DFT results

r2SCAN predicts that monoclinic Co₇Al₃ (C2/m, monoclinic) (remark: 81% if the elements aren't told apart) has a dominant facet family's share of the equilibrium crystal shape (ECS) area of 30 %.
r2SCAN gives Bi2In3O8 (Pm) a dominant facet family's share of the equilibrium crystal shape (ECS) area of 61 %.